Computed values

crystal; space group; system; method; remark; bulk modulus [GPa]; experiment
tetragonal ordered Al0.6Ga0.4N; I-4m2; -; DFT (PBEsol); -; 197; -
orthorhombic TaW3Ni2; Cmmm; -; DFT (PBEsol); -; 273; -
scheelite-type CaMoO4; I41/a; -; DFT (PBEsol); -; 83; bulk modulus = 83 GPa
SrMnRhAs2; F222; -; MACE-MPA-0 (machine-learned potential); -; 65; -
MgPd4Cu4; I4/mmm; -; PET-OMat-S (machine-learned potential); -; 132; -
hexagonal ZrW2; P6_3/mmc; -; hybrid DFT (HSE06); -; 229; -
monoclinic ScTaS4; P2/m; -; r²SCAN+D3(BJ); -; 40; -
rhombohedral Lu6TeO12; R-3; lattice fixed to that of Bi6TeO12; DFT (PBEsol); -; 64; -
monoclinic Ag2CdSiSTe3; Cm; Cm chemical order, 50% hetero-pairs; PET-MAD-S 1.6 (machine-learned potential); -; 43; -
trigonal HfZr3Sn2As2; P3m1; -; DFT (r2SCAN); -; 108; -
tetragonal Sc4Sb2PTe; P4/mmm; -; PET-OMAD-S (machine-learned potential); -; 78; -
orthorhombic InAl4P4As; Imm2; -; SOGGA11; -; 81; -
triclinic SrMg2Ti2O7; P1; -; rigid-ion Morse (force field); -; 153; -
hexagonal LiVTe2; P6_3/mmc; lattice fixed to that of LiNbTe2; DFT (PBEsol); -; 42; -
cubic HfPtCuIn; F-43m; -; DFT (PBEsol); -; 167; -
rhombohedral BaLa2PbO6; R-3; -; MACE-MPA-0 (machine-learned potential); -; 81; -
monoclinic CoFe2Se4; C2/m; -; DFT (PBEsol); -; 95; -
monoclinic TiCoNi4Al8; P2/m; -; MACE-MPA-0 (machine-learned potential); -; 137; -
rhombohedral ordered Cd0.75Zn0.25Se; R3m; -; DFT (PBEsol); -; 54; -
delafossite ScCuO2; R-3m; -; SevenNet-0 (machine-learned potential); -; 131; -
tetragonal TaPt2Ni; I-4m2; -; DFT (PBEsol); -; 277; -
tetragonal MgPd5Sn; P4/mmm; -; DFT (PBEsol); -; 143; -
tetragonal Co5Al; P4/mmm; -; PET-OMat-S (machine-learned potential); doubtful: the cell is unstable against strain in DFT; 175; -
rhombohedral InGa5B2P8; R3m; -; PET-OMat-S (machine-learned potential); -; 82; -